a-SiO₂ (4.1 OH/nm²), reaction O-H* + MoOF4 → O-MoOF3* + HF at a full inhibitor layer of (dimethylamino)trimethylsilane (bound by SiMe3(NMe2) + H* → SiC3H9* + C2H7N; 2.8 per nm²), less one molecule per cell,, A = 1.45 nm², P = 10 Pa | transition-state theory on r²SCAN+rVV10 (remark: not checked against measurements; one patch of a glass that a learned potential made; the slab has a lower form; with estimated vibrations) | log10 of the desorption rate constant of the gaseous product in s⁻¹ at 400 °C: 9.8 | log10 of the reactive sticking coefficient at 400 °C: -5.3